Q: What does DFT (LDA) give for Ta₂NbGe₆ (001) [C222] (20.4 Å film)?
A: The workfunction is 4.66 eV.

Task: estimate the DFT-PBEsol result for the (100) surface of CoPtNi [P4/nmm] (3.9 Å film).
Answer: workfunction 4.82 eV

Q: What does DFT-PBEsol give for AuSn₂ (111) [Fm-3m] (3.9 Å film)?
A: The workfunction is 4.25 eV.

Task: estimate the DFT-PBE result for B27 TiSi (100) (13.1 Å film).
Answer: workfunction 2.95 eV

Q: What does DFT (r2SCAN) give for a freestanding sheet of TaSn₂S₅Se?
A: The workfunction is 5.78 eV.

Task: estimate the RPBE result for the (100) surface of VNbO4 [I-4m2] (5.8 Å film).
Answer: workfunction 3.80 eV

Task: estimate the DFT-PBE result for Cu₅Al (001) [P2/m] (19.0 Å film).
Answer: workfunction 4.89 eV

Task: estimate the r²SCAN+rVV10 result for BaCuRuAs₂ (100) [I-4m2] (4.1 Å film).
Answer: workfunction 4.31 eV

Q: What does DFT-PBEsol give for B₂NAs (010) [C2/m] (4.0 Å film)?
A: The workfunction is 4.75 eV.

Task: estimate the DFT (LDA) result for a sheet of GeIn2Te4 [R-3m] (1 layer).
Answer: workfunction 5.30 eV

Task: estimate the DFT (r2SCAN) result for the (100) surface of LaCu2Ge2 [I4/mmm] (4.2 Å film).
Answer: workfunction 4.00 eV

Q: What does DFT-PBEsol give for a freestanding sheet of HfSn₂STe₃Se₂ (remark: doubtful)?
A: The workfunction is 5.20 eV.

Experimentally, MoSi2 (I4/mmm) has a work function of 4.73 eV.
Q: What does vdW-DF-C09 give for beta-MoSi₂ (0001) [P6₂22] (4.4 Å film)?
A: The workfunction is 4.22 eV.

Q: What does DFT (r2SCAN) give for a sheet of BaZrTe6 [Amm2] (1 layer) (remark: doubtful)?
A: The workfunction is 4.51 eV.

Task: estimate the DFT-PBEsol result for TiMoGeSi₃ (100) [C2] (6.2 Å film).
Answer: workfunction 4.41 eV

Q: What does PW91 give for the (010) surface of Ni2GeSi [P21/m] (8.4 Å film)?
A: The workfunction is 4.77 eV.

Q: What does DFT-PBEsol give for GeP₃ (10-11) [R-3m] (10.3 Å film)?
A: The workfunction is 4.49 eV.

Q: What does RPBE give for iodine on the sulfur site (IS) in a sheet of HfSSe (8.33% I) (remark: doubtful)?
A: The workfunction is 4.72 eV.

Q: What does DFT-PBE give for MnNbC₂ (10-10) [P6₃/mmc] (12.2 Å film) (remark: doubtful)?
A: The workfunction is 4.58 eV.

Q: What does AM05 give for a film, in (001) orientation, of InTe (about 9 Å thick, with Ga for the outermost In) (remark: doubtful)?
A: The workfunction is 4.45 eV.

Task: estimate the DFT-PBE result for NbWCN (11-20) [P3m1] (7.4 Å film).
Answer: workfunction 4.32 eV

Task: estimate the DFT (LDA) result for orthorhombic NiGe (001) [Pnma] (11.5 Å film).
Answer: workfunction 4.65 eV

Q: What does DFT-PBEsol give for a film, in (10-10) orientation, of Sr (about 7 Å thick, with Ca for the outermost Sr)?
A: The workfunction is 2.63 eV.

Task: estimate the AM05 result for PtNiSi₂ (010) [Pmc2₁] (17.3 Å film).
Answer: workfunction 4.50 eV

Q: What does DFT (LDA) give for the (001) surface of beta-SbO2 [C2/c] (6.5 Å film)?
A: The workfunction is 5.50 eV.

Task: estimate the DFT-PBE result for ZrCuSiAs (100) [P4/nmm] (7.3 Å film).
Answer: workfunction 4.52 eV

Task: estimate the DFT-PBEsol result for a film, in (001) orientation, of MnAlGe (about 12 Å thick, with In for the outermost Al).
Answer: workfunction 4.63 eV

Q: What does DFT-PBEsol give for B2 TiZn (110) (8.8 Å film)?
A: The workfunction is 4.63 eV.

Task: estimate the PBE+D3(BJ) result for a sheet of TaAsBr [R3m] (1 layer) (remark: doubtful).
Answer: workfunction 3.86 eV

Q: What does DFT-PBE give for Fe₂Co₅ (100) [C2/m] (3.9 Å film)?
A: The workfunction is 4.48 eV.

Task: estimate the DFT (r2SCAN) result for the (100) surface of TiMoSi2 [Pmn21] (5.9 Å film).
Answer: workfunction 4.47 eV

Q: What does hybrid DFT (HSE06) give for P substituting for Se in a sheet of Sb2SeTe2 (25% P) (remark: doubtful)?
A: The workfunction is 5.18 eV.